{"compound": "CrV3Se4", "space_group": "P2/m", "method": "DFT (r2SCAN)", "ρ [g/cm³]": 5.84, "E_hull (compound itself excluded from the hull) [meV/atom]": 29, "cohesive energy (E_coh) [eV atom⁻¹]": 4.40}
{"compound": "FeLi2O3", "space_group": "C2/m", "method": "r2SCAN+U", "ρ [g/cm³]": 3.91, "E_hull (compound itself excluded from the hull) [meV/atom]": 36, "N(EF) [per eV per atom]": 0.10}
{"compound": "LiLuTe2", "space_group": "R-3m", "method": "hybrid DFT (HSE06)", "calculated Eg [eV]": 1.66}
{"compound": "rutile NbO2", "method": "DFT-PBE", "ΔHf [eV atom⁻¹]": -2.50, "experiment": "formation enthalpy = -797 kJ/mol (rutile type)"}
{"compound": "CuFe2Ge2N5", "space_group": "C2", "method": "DFT (r2SCAN)", "V/N [Å3/atom]": 11.2}
{"compound": "Br2CeI", "space_group": "Cmcm", "method": "r2SCAN+U", "V/N [Å3/atom]": 34.9}
{"compound": "CaO", "space_group": "Pm-3m", "method": "r2SCAN+rVV10", "ρ [g/cm³]": 3.85, "E_hull (compound itself excluded from the hull) [meV/atom]": 461, "cohesive energy (E_coh) [eV atom⁻¹]": 5.35, "experiment": "CaO (Fm-3m): density = 3.32 g/cm³ (293 K, approximate), cohesive energy = 1062 kJ/mol (heats of formation)"}
{"compound": "Ca2InPd2", "space_group": "P4/mbm", "method": "DFT (r2SCAN)", "ρ [g/cm³]": 6.00, "E_hull (compound itself excluded from the hull) [meV/atom]": 59, "cohesive energy (E_coh) [eV atom⁻¹]": 3.66, "N(EF) [per eV per atom]": 0.38}
{"compound": "FeNi4O5", "space_group": "C2/m", "method": "r2SCAN linear response", "magnon bandwidth from linear-response theory [meV]": 174, "θCW (linear response) [K]": -333, "linear-response magnon speed [km s⁻¹]": 38.8}
{"compound": "Cl2NaTl", "space_group": "Cmcm", "method": "r2SCAN+rVV10", "ΔHf [eV atom⁻¹]": -1.64}
{"compound": "Ni2PtRhZn4", "space_group": "I4/mmm", "method": "DFT (r2SCAN)", "ΔHf [eV atom⁻¹]": -0.41}
{"compound": "Ta2CAs", "space_group": "P63/mmc", "method": "DFT (r2SCAN)", "ρ [g/cm³]": 13.18, "E_hull (compound itself excluded from the hull) [meV/atom]": 70, "cohesive energy (E_coh) [eV atom⁻¹]": 7.20, "N(EF) [per eV per atom]": 0.59}